Q: What does HISS give for a calcium-for-strontium substitution (CaSr) in Ag3Bi4MgSr2 (C222) (substitution level 1/6)?
A: The mean density of states in a window of roughly ±0.4 eV centred on EF is 0.107 states/eV per atom.

Q: What does DFT-r2SCAN give for AlOZr3 (Cmcm)?
A: The mean density of states in a window of roughly ±0.4 eV centred on EF is 0.547 states/eV per atom, the arithmetic mean of the Voigt and Reuss shear moduli is 79.75 GPa, the Hill-averaged Young's modulus is 202.4 GPa, the Poisson's ratio (Hill) is 0.269, the isotropic aggregate VP is 6.436 km s⁻¹ and the polycrystalline transverse sound velocity is 3.617 km s⁻¹.

Task: estimate the SG4 result for a platinum-for-silver substitution (PtAg) (site 1 of 3) in Ag4Ba2GaZn3 (C222) (substitution level 1/12) (remark: doubtful: it includes the strain energy of another functional's geometry).
Answer: substitution energy -0.87 eV

Q: What does DFT-HSE06 give for a neutral aluminum monovacancy (VAl) (next to 4 Al, 6 Co and 4 Cu) in Al2Co3Cu (P4mm) (calculated in a cell of 24 atoms) (remark: doubtful: the run may have ended in a false, metastable or unconverged electronic or spin state)?
A: The mean density of states in a window of roughly ±0.4 eV centred on EF is 0.217 states/eV per atom, the degree of spin polarisation around EF is 4.96 % and the total spin magnetic moment of the cell is 20.22 μB.

Task: estimate the HSE06+D3(BJ) result for ordered GaSe0.75S0.25 (Cm).
Answer: theoretical bandgap energy 2.01 eV

Q: What does DFT-PBEsol give for a tellurium-for-antimony substitution (TeSb) in a sheet of OSbSe (substitution level 1/10)?
A: The cell length a is 3.712 angstrom, the lattice parameter b is 14.65 angstrom, the separation of the outermost nuclei along the surface normal is 2.201 angstrom, the average bond length at the dopant site (3 nearest neighbors) is 1.998 angstrom and the areal strain based on area per atom is 1.367 %.

Q: What does DFT-PBEsol give for a germanium-for-antimony substitution (GeSb) in ordered In0.5Al0.5As0.75Sb0.25 (P3m1) (substitution level 1/4)?
A: The theoretical energy of the lowest unoccupied state relative to the highest occupied state is 0.000 eV.

Q: What does DFT-HSE06 give for a platinum-for-iron substitution (PtFe) (next to 1 Al and 13 Fe) in AlFe8 (I4/mmm) (substitution level 1/24) (remark: doubtful: it includes the strain energy of another functional's geometry)?
A: The substitution energy is -1.24 eV.

Q: What does DFT-PBEsol give for the Al2AsGaP2 (010) surface (Imm2) (7.8-Å-thick slab)?
A: The E_vac − E_CBM is 4.37 eV.

Q: What does r2SCAN+rVV10 give for the (110) surface of Ta8Cr (I4/mmm) (6.9 Å film)?
A: The electron work function is 4.98 eV.

Q: What does TASK give for the ordered Cd0.75Zn0.25S0.5Se0.5 (010) surface (Amm2) (5.3-Å-thick slab)?
A: The E_vac − E_CBM is 2.72 eV.

Task: estimate the DFT-r2SCAN result for the CuTiZr2 (110) surface (P4/mmm) (4.3-Å-thick slab).
Answer: electron work function 3.90 eV